Simulation summary

| formula | symmetry | case | functional | computed Eg^dir [eV] |
|---|---|---|---|---|
| ordered Sc0.5Ga0.5N | No. 166 | - | GW (G0W0 from PBE) | 3.943 |
| ordered Hf0.5Ti0.5S2 | No. 164 | +2.4% [0001] uniaxial strain | GW (G0W0 from PBE) | 1.551 |
| ordered MoS0.25Se1.75 | No. 6 | -2.4% [100] uniaxial strain | rev-vdW-DF2 | 1.070 |
| aluminum niobate | No. 14 | 6 GPa | HSE06@PBE | 4.283 |